Simulation summary

## AgSbOTe (space group No. 156), 6 GPa
PBE+D3(BJ) results
change in volume: -11.23 %

## indium gallium antimonide InGa₂Sb₃ (space group No. 20)
PBEsol results
formation energy: -0.10 eV/atom

## cadmium mercury zinc telluride CdHgZnTe₃ (space group No. 156), biaxially strained by -3.6% in the (0001) plane
Stillinger-Weber (force field) results
volume: 30.5 Å³/atom

## Ba2CaWS6 (space group I4/m), -1% biaxial strain in the (001) plane
PBEsol results
strain normal to the (001) plane: 0.736 %

## Zr₃P₂S₃ (space group No. 189)
PBEsol results
lattice constant a: 7.062 Å
lattice constant c: 3.543 Å
density: 4.686 g/cm³
mean distance to the nearest neighbour: 2.553 Å
shortest distance from Zr to its first shell of neighbours: 2.474 Å
longest distance from Zr to its first shell of neighbours: 2.790 Å

## NbTi₃Si₂Ge₂ (space group No. 6), biaxially strained by +3% in the (001) plane
PET-MAD-S 1.6 (machine-learned potential) results
volume: 16.3 Å³/atom

## WMoSe₂Te₂ (space group No. 156), biaxially strained by +1.5% in the (0001) plane
rVV10 results
lattice constant a: 3.525 Å
lattice constant c: 27.22 Å
density: 7.856 g/cm³
mean distance to the nearest neighbour: 2.669 Å
shortest distance from Mo to its first shell of neighbours: 2.610 Å
longest distance from Mo to its first shell of neighbours: 2.752 Å

## HfZrO4 (space group P-421m)
PBE0 results
calculated smallest direct gap: 6.115 eV

## GeInSbSe₄ (space group No. 119)
PBEsol results
density of states within about 0.2 eV of the Fermi level: 0.212 states/eV per atom

## TaCo intermetallic (space group No. 187)
WC results
net magnetic moment: 0.35 μB/atom

## Gd2O2Te (space group I4/mmm)
PBEsol results
calculated band gap: 1.12 eV

## scandium gallium oxide Sc₃GaO₆ (space group No. 146), at the lattice parameters of In₃GaO₆
r2SCAN results
calculated smallest direct gap: 4.431 eV

## AlCu2InO4 (space group C2/m)
PBEsol results
formation energy: -1.62 eV/atom

## gallium aluminum phosphide Ga₂AlP₃ (space group No. 156), under uniaxial strain of +2.4% in the [1-100] direction, other dimensions fixed
GW (G0W0 from PBE) results
calculated smallest direct gap: 2.460 eV

## LiSc intermetallic (space group No. 123)
PBEsol results
density: 1.953 g/cm³
mean distance to the nearest neighbour: 3.072 Å
lattice constant a: 3.101 Å
lattice constant c: 18.36 Å

## ordered Ta₀.₅Nb₀.₅Co₂ (space group No. 187), (11-20)-layered antiferromagnetic order
PBE results
density: 11.16 g/cm³
mean distance to the nearest neighbour: 2.500 Å